Simulation summary

r2SCAN+D3(BJ) gives rhombohedral La2PbI2 in #166 (biaxial ε∥ = +0.5%, (001) plane) a cell volume per atom of 40.8 Å3/atom.
rVV10 gives NbCoSe2 in P-4m2 (+3.6% biaxial strain in the (001) plane, other dimensions held) a strain energy per atom of 22.12 meV/atom and an average of the two in-plane principal stresses (tension taken as positive) of 4.288 GPa.
HSE06 gives orthorhombic Li2Al2SeS3 in #38 (P1-ordered, unlike-pair fraction 50%) a theoretical bandgap of 1.77 eV.
r2SCAN+D3(BJ) gives triclinic C6H6N4O2 in #2 (biaxial ε∥ = -1%, (100) plane) (remark: doubtful) a harmonic mean of the directional hole effective masses of 4.344 mₑ.
HSE06 predicts that rhombohedral Ga3Cd2 in #166 has a ΔEf of 0.12 eV/atom.
LDA gives Ga2TeS in P-6m2 (P3m1 order with 0% unlike pairs) a cell volume per atom of 24.7 Å3/atom.
r²SCAN predicts that monoclinic Cd2Sn2SiO8 in #12 (pressurized to 7.5 GPa) (remark: doubtful) has a harmonic mean of the directional hole effective masses of 1.875 mₑ.
r2SCANh predicts that orthorhombic La2SeO5 in #39 has a theoretical bandgap of 4.63 eV.
WC predicts that rhombohedral CaLa2SnO6 in #148 has a harmonic mean of the directional hole effective masses of 1.380 mₑ.
r²SCAN predicts that tetragonal ordered Mo0.5W0.5Si2 in #129 has a unit-cell edge length a of 3.209 angstrom, a lattice constant c of 15.62 angstrom, a theoretical density of 8.095 g/cm³, an avg. NN distance rNN of 2.586 angstrom, a shortest Mo–neighbor distance in the first coordination shell of 2.607 angstrom and a maximum distance from Mo to its first-shell neighbors of 2.620 angstrom.
MS-B86bl gives tetragonal Ta2Sn in #139 a cell volume per atom of 18.8 Å3/atom.
vdW-DF3-opt2 predicts that orthorhombic ordered Sn0.5Ge2.5C in #25 (remark: doubtful: it includes the strain energy of another functional's geometry) has a ΔEf of 0.42 eV/atom.
HSE12s gives cubic YSn3 in #221 (fixed USn3 cell) a theoretical bandgap of 0.00 eV.
r²SCAN predicts that rhombohedral KTlC2O6 in #148 has an optical transition energy (median) of 8.266 eV.
SevenNet-l3i5 (machine-learned potential) predicts that orthorhombic HfCoNiSi2 in #66 has a cell volume per atom of 13.5 Å3/atom.
SCAN gives monoclinic CoNi2Cu5 in #12 a density of states N(E) averaged over approximately EF ± 0.2 eV of 0.594 states/eV per atom, a near-EF spin polarization of -40.72 % and a maximum atom-resolved spin moment of 1.873 Bohr magnetons.